DFT results

V_O–N complex near the a-SiO₂/a-InGaZnO₄ interface, model 2, at a depth of 0.5 Å in amorphous InGaZnO₄ from interface 1 by HISS (remark: one site in one model; includes a wider rearrangement of the stack; an unsure charge correction; the same calculation in HSE06 missed its lab check) -> E(+4/0) − EV, with EV of amorphous InGaZnO₄ 2.19 eV